DFT results

Formula; Symmetry; Case; Theory; Net spin on all the Hf atoms [electrons]; Net spin on all the La atoms [electrons]; Net spin on all the Li atoms [electrons]; Net spin on all the O atoms [electrons]
monoclinic HfO2; P21/c; La–Li complex (La(Hf)–Li(i)), charge state +1, total spin 1/2, approximate point group C1; r2SCAN on HSE06 geometries; -0.03; 0.01; 0.00; 1.02